Compound & System & Method & Remark & Result \\
\hline
free monolayer of h-BN & one impact of a neutral 25 eV H atom, incident along the normal, aimed at a point 0.1 Å from the highest B atom, on a line that passes 0.10 Å from B at the top and 1.38 Å from N at the top, slab at 0 K, depths below the host's highest atom, negative above it & r2SCAN molecular dynamics & one trajectory, not a mean & depth of the projectile (at 5.7 fs) -1.29 Å; depth of the projectile (at 6.7 fs) -1.87 Å; depth of the projectile (at 7.8 fs) -2.44 Å \\
gaseous RuO3F & name: fluorotrioxoruthenium & binary-encounter-Bethe (BEB) theory on G0W0 levels//ωB97X-D3(BJ) & not checked against measurements & total electron-impact ionization cross section at 12 eV 0.0363 Å²; total electron-impact ionization cross section at 15 eV 0.449 Å²; total electron-impact ionization cross section at 20 eV 2.13 Å²; total electron-impact ionization cross section at 30 eV 5.12 Å²; total electron-impact ionization cross section at 50 eV 8.22 Å²; total electron-impact ionization cross section at 70 eV 9.40 Å² \\